Benchmark for Zn(NH3)2(NH2)Br (P21/c)

Density
- calculated, r2SCAN+rVV10: 2.4 g/cm³
- experiment: 2.28 g/cm³ (single crystal, 100 K, X-ray density, single-crystal X-ray diffraction)